## HfTiN [P3m1], substitutional oxygen on the nitrogen site, 1 in every 9 substituted
r2SCAN+D3(BJ)-ATM results
ΔE$_{sub}$: -1.6 eV

## TiTa$_2$NbC$_4$ [P4mm], substitutional zirconium on the tantalum site (site 1 of 2), 1 in every 8 substituted
r2SCAN results
ΔE$_{sub}$: -0.5 eV

## tetragonal YC$_2$ [I4/mmm], substitutional silicon on the carbon site, 1 in every 16 substituted
SCAN+rVV10 results
remark: doubtful: it includes the strain energy of another functional's geometry
ΔE$_{sub}$: 1.9 eV

## CaLaPt$_4$Sn$_2$ [P$\bar{6}$m2], substitutional indium on the tin site, 1 in every 8 substituted
optB86b-vdW results
remark: doubtful: it includes the strain energy of another functional's geometry
ΔE$_{sub}$: 0.2 eV

## TaIr$_5$Al$_4$ [P4/mmm], substitutional niobium on the tantalum site, 1 in every 4 substituted
MS-B86bl results
remark: doubtful: it includes the strain energy of another functional's geometry
ΔE$_{sub}$: 0.0 eV

## Nb$_6$MoCr [I4/mmm], substitutional copper on the chromium site, 1 in every 4 substituted
HSE06 results
ΔE$_{sub}$: -0.8 eV

## La$_2$Au$_3$ZnGa$_4$ [P$\bar{4}$m2], substitutional germanium on the gallium site (site 1 of 3), 1 in every 16 substituted
r2SCAN+SOC results
remark: doubtful: it includes the strain energy of another functional's geometry
ΔE$_{sub}$: 0.4 eV

## Heusler Co$_2$MnGa [Fm$\bar{3}$m], substitutional magnesium on the cobalt site, 1 in every 16 substituted
r2SCAN results
ΔE$_{sub}$: 0.8 eV

## geikielite (MgTiO$_3$) [R$\bar{3}$], substitutional beryllium on the magnesium site, 1 in every 8 substituted
SCAN+rVV10 results
remark: doubtful: it includes the strain energy of another functional's geometry
ΔE$_{sub}$: 1.4 eV

## ordered LaIn$_{0.2}$Al$_{0.8}$ [P4/mmm], substitutional lead on the aluminum site (site 2 of 2), 1 in every 16 substituted
PBEsol results
ΔE$_{sub}$: -0.4 eV

## CsLi$_2$BaBr$_5$ [P4/mmm], substitutional lanthanum on the barium site, 1 in every 4 substituted
HSE06 results
remark: doubtful: it includes the strain energy of another functional's geometry
ΔE$_{sub}$: 2.0 eV

## Mg$_2$ScZrAu$_2$Ag$_2$ [P$\bar{4}$m2], substitutional sodium on the zirconium site, 1 in every 4 substituted
r2SCAN results
ΔE$_{sub}$: 0.8 eV

## SrHgPb [Cmc2$_1$], substitutional lanthanum on the strontium site, 1 in every 8 substituted
HSE06 results
ΔE$_{sub}$: -0.1 eV

## La$_3$Ru$_2$Sn$_7$ [P2/m], substitutional gallium on the tin site (site 2 of 4), 1 in every 14 substituted
BEEF-vdW results
remark: doubtful: it includes the strain energy of another functional's geometry
ΔE$_{sub}$: 0.1 eV

## Sc$_3$RuAl$_3$Sn$_2$ [P$\bar{6}$2m], substitutional hafnium on the scandium site, 1 in every 9 substituted
PET-MAD-S 1.6 (machine-learned potential) results
ΔE$_{sub}$: 0.7 eV

## chalcopyrite AgInTe$_2$, substitutional bromine on the tellurium site, 1 in every 16 substituted
HSE06 results
remark: doubtful: it includes the strain energy of another functional's geometry
ΔE$_{sub}$: 0.7 eV

## Y$_3$Pt$_2$Ni [P2$_1$/m], substitutional strontium on the yttrium site (next to 1 Ni and 6 Pt), 1 in every 12 substituted
LDA results
remark: doubtful: it includes the strain energy of another functional's geometry
ΔE$_{sub}$: 1.3 eV

## chalcopyrite CdSiAs$_2$, substitutional zirconium on the cadmium site, 1 in every 8 substituted
vdW-DF2 results
ΔE$_{sub}$: 0.4 eV

## SiC [P3m1], substitutional nitrogen on the carbon site (site 5 of 5), 1 in every 20 substituted
LDA results
remark: doubtful: it includes the strain energy of another functional's geometry
ΔE$_{sub}$: -0.8 eV

## La$_2$O$_3$ [R$\bar{3}$], substitutional yttrium on the lanthanum site (site 2 of 3), 1 in every 12 substituted
PET-OMat-S (machine-learned potential) results
ΔE$_{sub}$: -0.2 eV

## kesterite Cu2ZnGeS4 [I-4], Ga substituting for Cu (site 1 of 2), 1 in 8
PBEsol results
remark: doubtful
ΔE$_{sub}$: 1.4 eV

## niobium molybdenum rhenium sulfide NbMo2ReS8 [Pmm2, #25], iodine on the sulfur site (IS) (next to 1 Mo and 2 Nb), substituted fraction x = 1/16
LDA results
remark: doubtful: it includes the strain energy of another functional's geometry
ΔE$_{sub}$: 0.7 eV

## Heusler FeCo$_2$Ge [Fm$\bar{3}$m], substitutional tin on the cobalt site, 1 in every 16 substituted
OFR2 results
remark: doubtful: it includes the strain energy of another functional's geometry
ΔE$_{sub}$: 4.1 eV

## Ga$_4$VO$_8$ [C2/m], substitutional silicon on the gallium site (4-fold site), 1 in every 8 substituted
r2SCAN+rVV10 results
ΔE$_{sub}$: -2.1 eV